Calculated properties

Task: estimate the r²SCAN result for monoclinic La₅Co [C2/m].
Answer: occupation n_5d per La atom 2.3, occupied La 5d band center relative to the Fermi level -1.24 eV, occupation n_4f per La atom 0.1, occupied La 4f band center relative to the Fermi level -1.00 eV, occupation n_3d per Co atom 7.9 and occupied Co 3d band center relative to the Fermi level -1.58 eV

Q: What does r²SCAN+rVV10 give for C13H18N2O7 [P1]?
A: The elastic constant C45 is -0.1 GPa, the elastic constant C46 is -3.6 GPa and the elastic constant C56 is 0.7 GPa.

Q: What does r²SCAN+U give for monoclinic Mn₃Sn₃Te₂O₁₆ [Cm]?
A: The electron band mass is 3.20 m_e.

Task: estimate the r²SCAN result for tetragonal TiZn [P4/mmm].
Answer: occupation n_3d per Ti atom 3.2, occupied Ti 3d band center relative to the Fermi level -1.46 eV, occupation n_3d per Zn atom 9.9 and occupied Zn 3d band center relative to the Fermi level -7.22 eV

Q: What does r²SCAN give for tetragonal RaAgO₂ [P4/mmm]?
A: The mean Bader basin volume V_Bader of Ag is 18.4 Å^3, the mean Bader basin volume V_Bader of Ra is 26.0 Å^3 and the mean Bader basin volume V_Bader of O is 13.5 Å^3.

Q: What does r²SCAN give for orthorhombic PrCuSn₂ [Cmcm]?
A: The Pr 5d PDOS at EF (states/eV/Pr atom) is 0.33, the Cu 3d PDOS at EF (states/eV/Cu atom) is 0.037, the Sn 5s PDOS at EF (states/eV/Sn atom) is 0.043 and the Sn 5p PDOS at EF (states/eV/Sn atom) is 0.12.

Q: What does r²SCAN shifted to the HSE06 gap + SOC give for monoclinic Cs₂AcBiS₄ [P2/m]?
A: The n∞ is 2.44, the clamped-ion dielectric permittivity ε(∞) is 5.95, the n(589 nm) is 2.72, the double refraction at long wavelengths is 0.177, the birefringence (λ = 589 nm) is 0.300 and the E_onset (direct absorption, α = 1/μm) is 2.45 eV.

Task: estimate the r²SCAN result for orthorhombic Mg₃Pd₂Sn [Cmmm].
Answer: Pd 4d PDOS at EF (states/eV/Pd atom) 0.12, Sn 5s PDOS at EF (states/eV/Sn atom) 0.049 and Sn 5p PDOS at EF (states/eV/Sn atom) 0.48